Simulation summary

Task: estimate the r2SCAN result for BaCaMg2In4 (R-3m).
Answer: calculated band gap 0.0 eV

Task: estimate the r2SCAN result for Ti2Pt2Zn (P4/mbm).
Answer: imaginary part of the interband dielectric function at 0.5 eV 77, imaginary part of the interband dielectric function at 0.75 eV 59, imaginary part of the interband dielectric function at 1 eV 40, imaginary part of the interband dielectric function at 1.25 eV 27, imaginary part of the interband dielectric function at 1.5 eV 29 and imaginary part of the interband dielectric function at 2 eV 24

Task: estimate the r2SCAN result for La2 Ni3 (Cmcm, #63).
Answer: La 5d PDOS per atom integrated over occupied states 2.3, occupied La 5d band center relative to the Fermi level -2.24 eV, La 4f PDOS per atom integrated over occupied states 0.2, occupied La 4f band center relative to the Fermi level -1.74 eV, Ni 3d PDOS per atom integrated over occupied states 8.9 and occupied Ni 3d band center relative to the Fermi level -1.94 eV

Task: estimate the r2SCAN result for Ca1 Ir4 Zn8 (I4/mmm, #139).
Answer: average partial charge on calcium by Bader partitioning 1.41 e, average partial charge on iridium by Bader partitioning -1.02 e and average partial charge on zinc by Bader partitioning 0.34 e

Task: estimate the r2SCAN+rVV10 result for Bi2 Pt1 (Pnnm, #58).
Answer: zz component of the Bi electric-field-gradient tensor in its principal axis system 13.0 ×10²¹ V/m², electric field gradient asymmetry η at the bismuth nucleus 0.51, absolute value of eQV_zz/h at the bismuth nucleus 132 MHz and highest zero-field quadrupole resonance frequency of the Bi nuclei 21.6 MHz

Task: estimate the r2SCAN result for Ir1 La1 P2 Ru1 (I-4m2, #119).
Answer: closest Ir–P contact distance 2.33 Å, closest Ru–P contact distance 2.33 Å and closest La–P contact distance 3.25 Å

Q: What does r2SCAN give for Eu2 Lu1 S3 (P-3m1, #164)?
A: The closest Lu–S contact distance is 2.73 Å and the closest Eu–S contact distance is 2.87 Å.

Task: estimate the r2SCAN result for In2 Sc5 Si2 (Cmce, #64).
Answer: average Bader volume of Sc 12.7 Å³, average Bader volume of In 36.1 Å³ and average Bader volume of Si 28.1 Å³

Q: What does r2SCAN give for Nb1 Si2 Ta2 (P4/mbm, #127)?
A: The stiffness matrix element C11 is 388 GPa, the stiffness matrix element C12 is 136 GPa, the stiffness matrix element C13 is 147 GPa, the stiffness matrix element C33 is 322 GPa, the stiffness matrix element C44 is 147 GPa and the stiffness matrix element C66 is 125 GPa.

Q: What does r2SCAN give for BiZnF6 (R-3)?
A: The density of states at the Fermi energy is 0.27 per eV per atom.

Q: What does r2SCAN+rVV10 give for La4As2PTe (P2/m)?
A: The reflectance (λ = 450 nm) is 32 %, the reflectance (λ = 550 nm) is 31 %, the reflectance (λ = 633 nm) is 31 % and the reflectance (λ = 650 nm) is 31 %.

Task: estimate the r2SCAN result for Ni1 Sb2 Sc6 (P-62m, #189) (remark: metallic, and in good metals electrons carry most of the heat).
Answer: bulk/shear modulus ratio 1.68, longitudinal sound velocity v_L 5.42 km/s, transverse speed of sound 3.12 km/s, v_m 3.47 km/s, Debye temperature θ_D 369 K and minimum lattice thermal conductivity 0.83 W/(m K)